DFT results

According to SevenNet-l3i5 (machine-learned potential), Cu1 O2 Zn1 in P3m1, No. 156 has a minimum optical phonon frequency ω_min at the Γ point (imaginary modes negative) of 64.54 cm-1.
According to WC, In1 Pd6 V1 in P4/mmm, No. 123 (at p = 5 GPa) has a net magnetic moment μ of 0.06 μ_B/atom.
At the r2SCAN+rVV10 level, Ge1 S1 Sn1 Te1 in Pm, No. 6 ([010] axis strained uniaxially by +3%) shows a calculated minimum direct energy gap of 0.748 eV.
According to DFT-PBEsol, C2 Cr3 Hf1 N2 in R-3m, No. 166 (remark: not the ground state; doubtful) has a DOS spin polarization near E_F of 52.14 % and a maximum atom-resolved spin moment of 2.100 Bohr magnetons.
According to HSE06+D3(BJ), C13H10N4O5 in C2, No. 5 (at p = 1.5 GPa) (remark: doubtful) has a direction-averaged hole mass m_h (harmonic mean) of 2.616 mₑ.
At the PET-MAD-S 1.6 (machine-learned potential) level, Ag1 In1 Sn1 in C2/m, No. 12 ([001] axis strained uniaxially by +1%) shows a volume per atom of 24.7 Å³ per atom.
According to HSE06+BSE, Ca1 N6 in P21/m, No. 11 has an electron–hole binding energy of the lowest direct excitonic state of 1.977 eV and a refractive index n at 589 nm with electron-hole interaction of 1.866.
At the hybrid DFT (HSE06) level, Cd2CrAl3O8 in R-3m (+3.38% shear strain between [11-20] and [0001]) shows a maximum atom-resolved spin moment of 2.904 Bohr magnetons, an energy difference ΔE with respect to the unstrained lattice of 2.459 meV per atom and a shear stress of 2.171 GPa.
At the PET-OMat-S (machine-learned potential) level, Ni3 Si2 Y1 in P6/mmm, No. 191 shows a modulus of rigidity (Hill average) of 74.98 GPa, a Young's modulus (Voigt–Reuss–Hill average) of 192.9 GPa, a C11 of 228.9 GPa, a C12 of 96.40 GPa, a C13 of 105.2 GPa and a C33 of 296.4 GPa.
At the DFT-PBEsol level, BiVCl6 in R-3 (+2% uniaxial strain along [0001]) shows a volume per atom of 24.2 Å³ per atom.
At the DFT-PBEsol level, Mo2 Re1 S4 Se2 in P3m1, No. 156 (remark: doubtful: it includes the strain energy of another functional's geometry) shows a ΔH_f of -0.67 eV per atom.
According to DFT-PBEsol, Co1 Ir1 Ti4 in P4/mmm, No. 123 (shear strain of +3.6% between the [100] and [001] directions) (remark: doubtful) has a maximum atom-resolved spin moment of 0.289 Bohr magnetons.
According to OFR2, Au1 In2 Ni2 Pd1 in Cmmm, No. 65 (remark: doubtful: it includes the strain energy of another functional's geometry) has a ΔH_f of -0.13 eV per atom.
At the WC level, Fe1 Ni5 in Pmmm, No. 47 shows a net magnetic moment μ of 0.94 μ_B/atom.
At the DFT-PBEsol level, Sn2 Y1 in Cmcm, No. 63 ((001) in-plane biaxial strain of -1.2%) shows a density of states N(E) averaged over approximately E_F ± 0.2 eV of 0.432 states/eV per atom, an energy difference ΔE with respect to the unstrained lattice of 2.726 meV per atom and an average in-plane stress (tensile positive) of -1.403 GPa.
At the r2SCAN+D3(BJ) level, MgCu2F12 in P-4m2 shows a calculated bandgap energy of 0.48 eV.
At the HSE06+D3 level, C6H10Cl4N4Sn in P-1, No. 2 (at p = 2 GPa) shows a calculated minimum direct energy gap of 2.397 eV.
According to HSE06+D3, Xe (xenon) in P63/mmc, No. 194 has a C13 of 0.81 GPa, a C33 of 3.39 GPa, a C44 of 0.76 GPa and a Hill-averaged Poisson ratio of 0.277.
According to SevenNet-l3i5 (machine-learned potential), Fe4 Ru1 V5 in P4/mmm, No. 123 (remark: without LO-TO splitting) has a highest optical phonon frequency at Γ of 308 cm-1.
According to DFT-PBEsol, MnCoB2 in Pmc21 has a ΔH_f of -0.46 eV per atom.
At the PET-OMat-S (machine-learned potential) level, Nb2 Sc1 Ta6 in P-3m1, No. 164 shows a C44 of 42.39 GPa, a Hill-averaged Poisson ratio of 0.382, a polycrystalline P-wave velocity of 3.999 km s⁻¹, a transverse elastic wave velocity in the polycrystal of 1.746 km s⁻¹ and a Debye temperature derived from elastic moduli of 221.0 K.
At the hybrid DFT (HSE06) level, scheelite-type BaMoO4 in I41/a (+3% biaxial strain in the (001) plane, other dimensions held) shows a mean nearest-neighbour distance of 1.938 angstrom, a shortest O–neighbor distance in the first coordination shell of 1.766 angstrom and a largest O–ligand distance in the first coordination shell of 1.766 angstrom.
According to rev-vdW-DF2, S4 Sn1 Ta1 in P-6m2, No. 187 (remark: without LO-TO splitting) has a highest optical phonon frequency at Γ of 381 cm-1.
According to PET-OMat-S (machine-learned potential), As1 Ca1 Mn1 in P4/nmm, No. 129 (at p = 4.5 GPa) has a C44 of 51.89 GPa, a Hill-averaged Poisson ratio of 0.253, a polycrystalline P-wave velocity of 5.452 km s⁻¹, a transverse elastic wave velocity in the polycrystal of 3.133 km s⁻¹ and a Debye temperature derived from elastic moduli of 395.3 K.